optB88-vdW//rev-vdW-DF2 predicts that the reaction Ru(C2H5)Cp(CO)2* + O* → Ru(C2H5)Cp(CO)* + CO2* on Ru(10-15) precovered with 5.9 O per nm² (slab cell with a surface area of 1.69 nm²) (remark: the same calculation in rev-vdW-DF2 missed its lab check on clean surfaces' barriers; the layer rearranges into a higher form than its reference, and a lower one may exist; the barrier may be far too high, as the path may not begin at the reactant's lowest pose; the search may have missed a lower arrangement of the layer; the barrier may be too low, as DFT didn't follow the whole path; DFT didn't follow the whole path) has an energy barrier measured from the isolated adsorbed reactants of 1.32 eV.
r2SCAN+rVV10//rev-vdW-DF2 gives the reaction ZrF2* + H* → ZrF* + HF* on Si-terminated ZrSi2(021) (axes c < a < b) (remark: the same calculation in rev-vdW-DF2 missed its lab check; the saddle is only one stage's, and another may be higher; DFT didn't follow the whole path) an energy barrier measured from the isolated adsorbed reactants of 2.25 eV.
RPBE//rev-vdW-DF2 predicts that the reaction CoCp2* + H* → Co(Cp)* + CpH* on Co(0001) (remark: the path may rise further; a lower path, on which other bonds change too, may exist; an H atom lies under the surface at this top, so a lower path may exist; only an estimate, as no saddle converged) has an energy barrier measured from the isolated adsorbed reactants of 2.15 eV.
rev-vdW-DF2 predicts that the Mo(NH2)Br4(a) + H(a) → Mo(NH2)Br3(a) + HBr(a) step on a β-Mo2N(001) slab with both Mo and N in the terminating layer (remark: this method missed its lab check; the path's real top is probably higher; only an estimate, as no saddle converged) has an energy barrier measured from the isolated adsorbed reactants of 2.34 eV.